When Fe6Sn3SiGe2 (space group Immm) is calculated with HSE06, the calculated band gap is 0.00 eV.
We ran HSE06 on Al2BiSbO8 (space group Immm) and found that its calculated band gap is 2.37 eV.
When CsTlI2 (space group R3m) is calculated with AM05, the calculated band gap is 3.00 eV.
We ran HSE06 on IrPt₁₀Rh (space group I4/mmm) (+3% biaxial strain in the (001) plane) and found that its calculated band gap is 0.00 eV.
We ran r2SCAN+D3(BJ) on Ge3SeS5 (space group P3m1) and found that its calculated band gap is 0.19 eV.
We ran HSE06 on KSe (space group Cmce) and found that its calculated band gap is 2.54 eV.
We ran DD-RSH-CAM on CB4Cl6O (space group R3m) (at 4.5 GPa) and found that its calculated band gap is 6.73 eV.
When AgBaCuSi (space group R3m) is calculated with r2SCAN+SOC, the calculated band gap is 0.00 eV.
When Ca₄I₂STe (space group P2/m) is calculated with HSE06, the calculated band gap is 0.00 eV.
We ran HSE12s on NiCN2 (space group Cmcm) and found that its calculated band gap is 3.98 eV.
When V4GaAlN2 (space group P-6m2) is calculated with r2SCAN, the calculated band gap is 0.00 eV.
We ran HSE06 on Ag2HgSnS2Te2 (space group Fmm2) and found that its calculated band gap is 0.32 eV.
We ran r2SCAN on Pb₅SSe₃Te (space group R3m) and found that its calculated band gap is 0.75 eV.
When O₆Sn₂Zr (space group P3̄1m) (on the lattice of ZrGe2O6) is calculated with evGW0@PBEsol, the calculated band gap is 7.12 eV.
When MgO₂Zn (space group P4̄m2) (-1% biaxial strain in the (001) plane) is calculated with B3LYP, the calculated band gap is 3.86 eV. Measurements on Mg0.5Zn0.5O (alloy) find a band gap of 4.5 eV (film).
We ran HSE06 on T′-phase CuLa₂O₄ (+3% biaxial strain in the (110) plane, other dimensions held) and found that its calculated band gap is 0.00 eV.
We ran SG4 on Ag₂In₂LaMg (space group P3̄m1) and found that its calculated band gap is 0.00 eV.
When K4H3Br (space group Pmmm) is calculated with HSE06, the calculated band gap is 4.54 eV.
We ran revTPSS on HfPb2GeO8 (space group Cmm2) and found that its calculated band gap is 0.40 eV.
We ran evGW0@r2SCAN on AlGaIn₃N₅ (space group R3m) (+3% biaxial strain in the (10-10) plane) and found that its calculated band gap is 0.55 eV.
We ran GW (G₀W₀@HSE06) on Cl₆In₂NaY (space group R3) and found that its calculated band gap is 6.03 eV.
We ran DD-r2SCANH on BPSi₂ (space group I4̄2d) (at 4 GPa) and found that its calculated band gap is 0.94 eV.
When MgGa2SeS2Te (space group P1) is calculated with TASK, the calculated band gap is 3.34 eV.
We ran HSEsol on Cr₅Mo (space group C2/m) and found that its calculated band gap is 0.00 eV.